Compound; Symmetry; Case; Method; Result
orthorhombic Cr₂Mo₃O₁₂; -; neutral missing Mo atom (VMo), under molybdenum-rich conditions; r2SCAN+U; E_f 10.77 eV
AgNiPd2O6; Cmmm; (110) surface; r²SCAN; surface energy per unit area 1.25 J/m²
rhombohedral LiSnBr₃; R3c; -; r2SCAN+rVV10; computed bandgap 3.28 eV
orthorhombic SrCdO₂; Pnma; -; a fit to the RPA's screening (on r2SCAN's bands); screening wave vector 1.38 Å⁻¹
HfTaGe; Pnma; -; r²SCAN; bulk modulus B 172 GPa
schiavinatoite (NbBO₄); -; -; r2SCAN+rVV10; bulk modulus B 286 GPa
Ga2TeS; P-6m2; -; r2SCAN+rVV10; V/N 25.8 Å3/atom
orthorhombic K₂Zn₃S₄; Ibam; -; r2SCAN+rVV10; bulk modulus B 36 GPa